According to LDA, Al/H co-substituted tetragonal ZrO2 of space group P42/nmc, with Al on 3.12% of cation sites and H on 1.56% of anion sites (stress-free, one quasi-random Zr31AlO63H cell) (remark: not checked against measurements) has an ε∞ (mean) of 5.57.
At the PBEsol level, monoclinic P21/c HfO2 co-doped with Ca (3.12%) and W (3.12%) on the cation sublattice (stress-free, one quasi-random Hf30CaWO64 cell) (remark: not checked against measurements) shows an ε∞ (mean) of 5.02.